DFT results

Ga2O18Se6Zn3 (P21/c, monoclinic) by r2SCAN -> field gradient Vzz (Ga) 3.81 ×10²¹ V/m², field gradient's asymmetry (Ga) 0.24, quadrupole coupling size (Ga) 15.7 MHz, highest NQR line (Ga) 7.95 MHz
Ba2NAt (R-3m) by r2SCAN+rVV10 -> field gradient Vzz (Ba) 1.73 ×10²¹ V/m², field gradient's asymmetry (Ba) 0.00, quadrupole coupling size (Ba) 9.89 MHz, highest NQR line (Ba) 4.94 MHz, field gradient Vzz (N) 0.82 ×10²¹ V/m², field gradient's asymmetry (N) 0.00
Ge2Ru2Sm (I4/mmm, tetragonal) by r2SCAN -> field gradient Vzz (Ru) 4.41 ×10²¹ V/m², field gradient's asymmetry (Ru) 0.00, quadrupole coupling size (Ru) 49.1 MHz, highest NQR line (Ru) 14.7 MHz, field gradient Vzz (Ge) 7.60 ×10²¹ V/m², field gradient's asymmetry (Ge) 0.00
CuF6InNi (P-31c, trigonal) by r2SCAN+U -> field gradient Vzz (Cu) 0.69 ×10²¹ V/m², field gradient's asymmetry (Cu) 0.00, quadrupole coupling size (Cu) 3.67 MHz, highest NQR line (Cu) 1.84 MHz, field gradient Vzz (Ni) 0.15 ×10²¹ V/m², field gradient's asymmetry (Ni) 0.00
V(OH)F (P212121) by r2SCAN+U -> field gradient Vzz (V) -3.45 ×10²¹ V/m², field gradient's asymmetry (V) 0.90, quadrupole coupling size (V) 4.34 MHz, highest NQR line (V) 0.850 MHz, field gradient Vzz (O) 10.1 ×10²¹ V/m², field gradient's asymmetry (O) 0.22
Ca2Mn2As2N (I4/mmm) by r2SCAN -> field gradient Vzz (Ca) -1.37 ×10²¹ V/m², field gradient's asymmetry (Ca) 0.00, quadrupole coupling size (Ca) 1.35 MHz, highest NQR line (Ca) 0.289 MHz, field gradient Vzz (Mn) -6.72 ×10²¹ V/m², field gradient's asymmetry (Mn) 0.07
Ba2S6ScTa (R-3m, rhombohedral) by r2SCAN -> field gradient Vzz (Sc) -0.96 ×10²¹ V/m², field gradient's asymmetry (Sc) 0.00, quadrupole coupling size (Sc) 5.12 MHz, highest NQR line (Sc) 1.10 MHz
F8Rb2Sn (C2/m, monoclinic) by r2SCAN -> field gradient Vzz (Rb) -3.38 ×10²¹ V/m², field gradient's asymmetry (Rb) 0.63, quadrupole coupling size (Rb) 10.9 MHz, highest NQR line (Rb) 5.81 MHz, field gradient Vzz (Sn) 3.17 ×10²¹ V/m², field gradient's asymmetry (Sn) 0.23